Calculated properties

| formula | space group | system | theory | remark | energy relative to the I-4 order with 100% unlike pairs [meV/atom] |
|---|---|---|---|---|---|
| KGaGeO4 | C2 | - | r²SCAN | - | 27.94 |
| K2InGaTe4 | C2 | - | GGA-PBEsol | doubtful: the cells may differ in a second way, such as a distortion that only some of them made, so their differences needn't come from the stated change | -5.028 |
| Rb2CdGeSe4 | C2 | - | optB88-vdW | doubtful: it includes the strain energy of another functional's geometry | 43.27 |
| BeNaAgSiSe4 | I-4 | I-4 order with 33% unlike pairs | PET-OMat-S (machine-learned potential) | - | 86.50 |
| LiBGeS4 | C2 | - | HSE | doubtful: it includes the strain energy of another functional's geometry | 140.4 |
| NaAgGaAlO4 | I-4 | I-4 order with 33% unlike pairs | GGA-PBEsol | - | -2.429 |
| NaAlSiO4 | I-4 | I-4 order with 33% unlike pairs | GGA-PBEsol | - | 87.94 |
| KGaSiS4 | I-4 | I-4 order with 33% unlike pairs | SevenNet-l3i5 (machine-learned potential) | - | 44.58 |